DFT results

tantalum (space group Im-3m), I_{Ta} center by LAK + defect scattering theory => residual resistivity per atomic percent in the dilute limit 7.58 μΩ cm per at.%
amorphous SiO2 with 4.1×10¹⁴ OH/cm², reaction O-H* + Hf(NMe2)4 → O-Hf(NMe2)3* + HNMe2 (Hf(NMe2)4 = tetrakis(dimethylamido)hafnium) at a full inhibitor layer of butyl(dimethylamino)dimethylsilane (bound by SiMe2(nBu)(NMe2) + H* → SiC6H15* + C2H7N; 2.1 per nm²), less one molecule per cell,, 1.45 nm² cell, gas at 10 Pa by transition-state theory on optB88-vdW//r2SCAN+rVV10 (remark: not checked against measurements; from a constrained structure, not a true saddle; one patch of a glass that a learned potential made; the slab has a lower form; with estimated vibrations) => Arrhenius parameter Ea for the rate constant from the adsorbed state at 250 °C 0.10 eV, log10(k/s⁻¹) from the adsorbed state at 250 °C 8.9, log10 of the reverse rate constant in s⁻¹ at 250 °C 3.4, log10 γ (γ = reaction probability per collision) at 250 °C 0.0